Computed values

- In2GaPSb2 (space group P3m1), (11-20) surface plane, 6.5 Å film: DFT-PBEsol theoretical E_gap 0.2 eV
- BaNi2Si (space group R-3m): MACE-MPA-0 (machine-learned potential) modulus of rigidity (Hill average) 29.62 GPa, Hill-averaged Young's modulus 77.89 GPa, stiffness matrix element C11 154.5 GPa, stiffness matrix element C12 61.72 GPa, stiffness matrix element C13 23.67 GPa, stiffness matrix element C33 118.5 GPa
- Mn5Fe3 (space group Cmmm), neutral N_{i} defect, 32-atom cell: DFT-r2SCAN (remark: doubtful: the cell may not be fully relaxed) largest displacement magnitude among host-lattice atoms 0.080 Å
- MgCd2STe2 (space group Immm): DFT-PBEsol bulk elastic modulus 61 GPa
- Cs4Li4Se3S (space group Cm): AM05 (remark: doubtful: it includes the strain energy of another functional's geometry) formation energy -1.0 eV/atom
- VTa2NbC4 (space group R3m): PBEsol+DMFT largest persistent d-electron local moment in the paramagnet 0.198 μB, instantaneous d-shell moment (maximum over sites) 1.771 μB, quasi-particle mass in units of the bare band mass 1.121
- La4PdRh3 (space group Cm): MACE-MPA-0 (machine-learned potential) modulus of rigidity (Hill average) 18.40 GPa, Hill-averaged Young's modulus 50.76 GPa, highest zone-center phonon frequency of the computed cell 124.3 cm⁻¹, mixing energy relative to LaRh and LaPd in the Cmcm structure -8.833 meV/atom, Poisson's ratio ν_H in the Hill approximation 0.379, isotropic aggregate V_P 3.389 km/s
- SrScPd2Al (space group I-4m2), neutral O_{i} defect, 25-atom cell, from the pure elements: MS-B86bl (remark: doubtful: it includes the strain energy of another functional's geometry) formation energy E_f -3.3 eV
- AlTiSiN (space group P63mc), (11-20) surface plane, 4.2 Å film: DFT-PBEsol (remark: doubtful: the cells may differ in a second way, such as a distortion that only some of them made, so their differences needn't come from the stated change) electronic density of states near the Fermi level (within about 0.2 eV) 0.654 states/eV per atom
- NbW3S7Te (space group P3m1): rVV10 electronic density of states near the Fermi level (within about 0.4 eV) 0.240 states/eV per atom
- CoNi3Cu10 (space group C2): MACE-MPA-0 (machine-learned potential) formation energy 0.1 eV/atom
- BaPd2Al (space group Pmmn), (100) surface plane, 6.5 Å film: MS-PBEl vacuum work function 3.1 eV
- RbI3 (space group Pnma), (010) surface plane, 13.1 Å film: DFT (LDA) electron affinity 4.2 eV
- AgNCO (space group P21/m): rev-vdW-DF2 optical transition energy (median) 5.087 eV
- Ba3SrCa2 (space group P4/mmm): WC lowest q = 0 optical phonon frequency ν_opt (minus sign if imaginary) 46.64 cm⁻¹
- orthorhombic perovskite NaOsO3: MACE-MPA-0 (machine-learned potential) volume per atom 11 A^3/atom
- TaCo2Al (space group Fm-3m), Hg_{Al} defect, 1 in 8: DFT-HSE06 electronic density of states near the Fermi level (within about 0.4 eV) 0.273 states/eV per atom, spin polarization near E_F 20.96 %, total spin magnetic moment of the cell 15.43 μB, largest atomic spin magnetic moment 1.340 μB
- Ti6MoCu (space group I4/mmm): EAM (force field) (remark: doubtful: it relaxed to a cell whose proportions differ from the given one's by over 8%) volume per atom 17 A^3/atom
- Sb2AsS2 (space group C2/m), Al_{As} defect, 1 in 6: rVV10 electronic density of states near the Fermi level (within about 0.4 eV) 0.112 states/eV per atom
- Ba6Sr2Pd (space group Fm-3m), (111) surface, 7.2 Å film: HISS theoretical E_gap 0.0 eV
- SnGeSSe (space group Pmmn), (100) surface plane, 6.0 Å film: DFT-HSE06 theoretical E_gap 0.0 eV
- YAuSi (space group P-6m2), (11-20) surface plane, 6.4 Å film: DFT-HSE06 (remark: doubtful: it includes the strain energy of another functional's geometry) surface energy σ 1.5 J/m²
- RuRhTe4 (space group P21/c): DFT-HSE06 (remark: doubtful: it includes the strain energy of another functional's geometry) formation energy -0.5 eV/atom
- MgZn5S5Se (space group Pm), Au_{Zn} defect (site 3 of 5), 1 in 20: DD-r2SCANH theoretical largest gap near E_F 2.236 eV, total spin magnetic moment of the cell 1 μB, largest atomic spin magnetic moment 0.294 μB